Calculated properties

hexagonal MoS₄Zr in P6̄m2, +0.8% uniaxial strain parallel to [0001] by PBE+D3(BJ) → strain energy per atom 0.125 meV per atom, uniaxial stress (+ tensile, − compressive) 0.424 GPa
orthorhombic NbSi₄Ti in Pmma, ε_biax = -4.5% in the (001) plane, all other strains zero by PET-OMat-S (machine-learned potential) → strain energy per atom 82.97 meV per atom, avg. in-plane stress (+ = tension) -22.46 GPa
tetragonal silver iodide, biaxially strained by +1.5% in the (001) plane by GFN1-xTB (tight binding) (remark: doubtful: it relaxed to a cell whose proportions differ from the given one's by over 8%) → strain energy per atom 0.590 meV per atom, avg. in-plane stress (+ = tension) 0.205 GPa
RbNaH2O2 in Pm, +3% biaxial strain in the (001) plane, other dimensions held by PBE → strain energy per atom 3.709 meV per atom, avg. in-plane stress (+ = tension) 1.068 GPa
InGa2As2Sb in Imm2, +1% biaxial strain in the (001) plane by PET-OMat-S (machine-learned potential) → strain energy per atom 1.238 meV per atom, avg. in-plane stress (+ = tension) 0.745 GPa
Ba2SnPbO6 in Fm-3m, +1.6% biaxial strain in the (110) plane, other dimensions held by CHGNet 0.3.0 (machine-learned potential) → strain energy per atom 6.033 meV per atom, avg. in-plane stress (+ = tension) 3.645 GPa
monoclinic BiSb₅Te₉ in Cm, biaxially strained by +2.4% in the (001) plane by PBE+D3(BJ) → strain energy per atom 7.498 meV per atom, avg. in-plane stress (+ = tension) 1.538 GPa
double perovskite barium magnesium tungstate in Fm3̄m, ε_biax = +1.6% in the (001) plane, all other strains zero by PBEsol → strain energy per atom 5.691 meV per atom, avg. in-plane stress (+ = tension) 4.524 GPa
WMoO6 in Cmm2, +1.5% uniaxial strain along [001] by PBE → strain energy per atom 0.540 meV per atom, uniaxial stress (+ tensile, − compressive) 0.955 GPa
tetragonal Hf₂O₈TiZr in P4̄2m, +1.6% uniaxial strain parallel to [100] by PBE → strain energy per atom 2.160 meV per atom, uniaxial stress (+ tensile, − compressive) 3.825 GPa
Cd6Hg2MgZnTe10 in Pm, -1% biaxial strain in the (001) plane by PBE → strain energy per atom 1.668 meV per atom, avg. in-plane stress (+ = tension) -0.682 GPa
trigonal Mo₅N₈W₃ in P3̄m1, -3% uniaxial strain parallel to [11̄00] by PET-OMat-S (machine-learned potential) → strain energy per atom 14.54 meV per atom, uniaxial stress (+ tensile, − compressive) -15.34 GPa
zinc-blende gallium arsenide, +3% uniaxial strain parallel to [110] by LDA → strain energy per atom 6.883 meV per atom, uniaxial stress (+ tensile, − compressive) 3.196 GPa
Ag2V3S6Te in P-62m, -1.2% uniaxial strain along [1-100] by PET-OMat-S (machine-learned potential) → strain energy per atom 0.985 meV per atom, uniaxial stress (+ tensile, − compressive) -1.431 GPa
monoclinic AlGaNP in Cm, ε_biax = -3% in the (010) plane, all other strains zero by PBEsol (remark: doubtful) → strain energy per atom 23.88 meV per atom
InGa3Se3S in P3m1, +1.5% shear strain between [11-20] and [0001] by PET-OMat-S+D3(BJ) (machine-learned potential) → strain energy per atom 0.163 meV per atom, τ 0.144 GPa